DFT results

Crystal	Space group	System	Method	Remark	Result
sodium lanthanum titanate	Pmn21	neutral Li interstitial defect, calculated in a cell of 40 atoms	BEEF-vdW	doubtful	total spin moment per cell 0.355 μB; highest spin moment of any atom 0.057 μB
karelianite (vanadium sesquioxide)	-	Ti at the vanadium position, 1 of 16 replaced	HSE12	-	total spin moment per cell 31 μB; highest spin moment of any atom 1.775 μB
AgBC4N4	P-43m	W substituting for Ag, 1 in 4	mTASK	-	total spin moment per cell 0.992 μB; highest spin moment of any atom 0.303 μB
GaPSe4	P-42c	As at the Se position, 1 of 32 replaced	N12	-	total spin moment per cell 1 μB; highest spin moment of any atom 0.137 μB
Ba5CrN5	C2/m	Cs at the Ba position (site 2 of 4), 1 of 20 replaced	optPBE-vdW	-	total spin moment per cell 0.998 μB; highest spin moment of any atom 0.026 μB
Mn3Fe6PdNi2	P4mm	Ge substituting for Ni (next to 8 Fe and 4 Mn), 1 in 8	r2SCAN+rVV10	doubtful	total spin moment per cell 118.3 μB
CdGa2O4	P-42m	neutral Cd vacancy, 28-atom cell	PBEsol+SOC	-	total spin moment per cell 2 μB; highest spin moment of any atom 0.378 μB; max. abs. orbital moment on a single atom 0.001 μB
AlBrI2	Cm	neutral Al interstitial, 36-atom cell	r2SCAN+D4	-	total spin moment per cell 1 μB; highest spin moment of any atom 0.203 μB
A-type yttrium oxide	-	H at the O position (6-fold site), 3.7% H doping	OFR2	-	total spin moment per cell 1 μB; highest spin moment of any atom 0.090 μB
BaNi4O8	R-3m	Sn at the Ni position (site 1 of 2), 1 of 8 replaced	LDA	-	total spin moment per cell 3.96 μB; highest spin moment of any atom 0.669 μB
ordered Cd0.5Zn0.5S0.8Se0.2	Cm	neutral Zn vacancy (site 5 of 5), calculated in a cell of 40 atoms	B1WC	doubtful	total spin moment per cell 0.500 μB; highest spin moment of any atom 0.157 μB
AgFeS2	I-42d	Pb substituting for Ag, 1 in 16	TM	doubtful: the moment doesn't fit the electron count, so bands are partly filled on this k-mesh	total spin moment per cell 0.659 μB; highest spin moment of any atom 3.249 μB